Simulation summary

Th4GeSe3 (I4/mmm) / r2SCAN meta-GGA / net magnetic moment μ: 0.00 μ_B/atom
ZnInAsTe (Pmn21), neutral Te vacancy, Te-rich / r²SCAN+rVV10 / formation energy E_f: 3.15 eV
A15 Cr3Ru (Pm-3n) / DFT (PBEsol) / formation enthalpy: 0.08 eV atom⁻¹
Sr7Ti6Ir2NbO24 (P1) / r2SCAN meta-GGA / ρ: 6.08 g/cm³ / formation energy ΔE_cp relative to the most competing phases: 123 meV per atom / cohesion energy: 6.23 eV atom⁻¹
monoclinic indium disilicate (#12) / the study of doping limits (r²SCAN, against HSE06's band edges) / E_CBM − E_pin for n-type doping: -0.70 eV / p-type Fermi-level pinning energy above the valence-band maximum: 1.40 eV / minimum of the electron and hole doping limits: -0.70 eV
Hf4CO (P21/c), interstitial Cl / r2SCAN meta-GGA (remark: with one O atom pushed out of its site, with the framework broken) / binding energy for single-Cl insertion: 0.04 eV
trigonal YRh3In2 (#164) / r2SCAN meta-GGA / net magnetic moment μ: 0.00 μ_B/atom
triclinic RhNb8Mo3O32 (#1) / r2SCAN meta-GGA / mean atomic volume: 14.1 Å^3/atom
monoclinic ZrTa3N6 (#11) / r2SCAN meta-GGA / ρ: 11.63 g/cm³ / formation energy ΔE_cp relative to the most competing phases: 46 meV per atom / cohesion energy: 7.17 eV atom⁻¹ / Fermi-level density of states: 0.13 per eV per atom
Y12Si5S28 (P1) / r2SCAN meta-GGA / formation enthalpy: -1.85 eV atom⁻¹
trigonal tellurium, Ni interstitial / the study of a defect (r²SCAN+rVV10, against HSE06's band edges) / defect formation energy (DFE) with E_F at the center of the band gap, under defect-favoring growth conditions: 1.31 eV / interstitial E_f at E_F = E_g/2 (elemental chemical potential): 0.58 eV
rhombohedral Ti4C3P(01-18) (#166) / RPBE / ΔE_ads of undissociated N2 at the RPBE level: -0.05 eV
tetragonal Ta5Ga3 (#140) / r2SCAN meta-GGA / bulk modulus K: 196 GPa
rhombohedral ordered GeTe0.25Se0.75 (#160) / r²SCAN+rVV10 / ρ: 5.56 g/cm³ / formation energy ΔE_cp relative to the most competing phases: 65 meV per atom / cohesion energy: 3.49 eV atom⁻¹
rhombohedral Zr3NbC2N2(01-18) (#166) / RPBE / N adsorption energy (RPBE): -0.09 eV
tetragonal La16Pd15AuSb32 (#121) / r²SCAN+rVV10 / net magnetic moment μ: 0.00 μ_B/atom
rhombohedral Ni6ZnGa8(21-31) (#148), without spin polarization / r2SCAN meta-GGA / surface energy: 1.58 J m⁻²
cubic Zr2Pd(110) (#227) / r²SCAN+rVV10 / surface energy: 2.01 J m⁻²
monoclinic Ti5Nb2Mo5 (#12) / r2SCAN meta-GGA / transport spin polarization (negative if minority spins dominate): 0.00 % / lowest plasma frequency ω_p along any direction: 2.90 eV / largest plasma energy ħω_p along any direction: 4.24 eV / resistivity–MFP product: 11.7 10⁻¹⁶ Ω m² / ρλ figure of merit along the optimum axis: 9.9 10⁻¹⁶ Ω m² / product of bulk resistivity and mean free path along the least favourable axis: 17.3 10⁻¹⁶ Ω m²
cubic Mg16S15Br(321) (#217) / DFT (PBEsol) (remark: perhaps lowered by a distortion) / surface energy: 0.65 J m⁻²
LiNiBO3 (P-6) / r²SCAN+U / mean atomic volume: 9.3 Å^3/atom
cubic Sc16GaGe7Se32 (#215) / HSEsol / calculated band gap: 0.00 eV
Ca4Ga3Ge (Pmm2), (001) surface / r2SCAN meta-GGA / r2SCAN molecular adsorption energy of N2: -0.22 eV
tetragonal Cs2AuBr5 (#123) / r²SCAN+rVV10 / mean atomic volume: 36.9 Å^3/atom